First-principles data

SnCaTe₂ (R-3m) was studied in r2SCAN, where its hole mass (harmonic mean over directions) equals 0.242 m_e.
ScInAl2N4 (I-4) was studied in r2SCAN (remark: doubtful), where its hole mass (harmonic mean over directions) equals 1.580 m_e.
Within AM05+U, MgZn3Se3Te (Pmm2) (remark: doubtful) is found to have a hole mass (harmonic mean over directions) of 0.328 m_e.
Within BLYP, MgCdZn2S4 (I-42m) is found to have a hole mass (harmonic mean over directions) of 0.442 m_e and a highest zone-centre vibration of the computed cell of 350.1 cm⁻¹.
Within r²SCAN+D4, RbAuSeSO8 (P1) is found to have a hole mass (harmonic mean over directions) of 2.738 m_e.
Na2Mg2SbAs (P4mm) (1 + 1 superlattice) was studied in BEEF-vdW, where its hole mass (harmonic mean over directions) equals 0.454 m_e and its highest zone-centre vibration of the computed cell equals 284.1 cm⁻¹.
Within PBEsol, Ca4N2ClI (R-3m) is found to have a hole mass (harmonic mean over directions) of 0.571 m_e, a shear modulus (Hill average) of 38.94 GPa, a Young's modulus (Hill average) of 95.97 GPa, an elastic constant C11 of 127.6 GPa and an elastic constant C12 of 36.84 GPa.
Within BLYP, AcK₂SbSe₄ (P2/m) is found to have a hole mass (harmonic mean over directions) of 1.009 m_e.
Within r2SCAN, AuAgBeSiS₄ (I-4) is found to have a hole mass (harmonic mean over directions) of 1.008 m_e and a highest zone-centre vibration of the computed cell of 514.3 cm⁻¹.
Ge₅SSe₃Te (R3m) was studied in r2SCAN, where its hole mass (harmonic mean over directions) equals 0.415 m_e.
Within r²SCAN+D3(BJ), chalcopyrite ZnSiN₂ is found to have a hole mass (harmonic mean over directions) of 1.185 m_e.
Au2TiF6 (P-31m) was studied in MS2, where its hole mass (harmonic mean over directions) equals 2.307 m_e.
ZnCd3SeTe3 (Pmm2) was studied in LDA, where its hole mass (harmonic mean over directions) equals 0.135 m_e, its shear modulus (Hill average) equals 17.26 GPa, its Young's modulus (Hill average) equals 46.45 GPa, its Poisson's ratio (Hill average) equals 0.345 and its longitudinal speed of sound in a polycrystal equals 3.516 km/s.
Within mBEEF, SnIrTiLi (F-43m) is found to have a hole mass (harmonic mean over directions) of 0.761 m_e.
SnCaSSe (Pmm2) was studied in LMBJ (remark: doubtful), where its hole mass (harmonic mean over directions) equals 0.135 m_e.
Within optPBE-vdW, Mg₄STe₃ (R3m) is found to have a hole mass (harmonic mean over directions) of 0.485 m_e.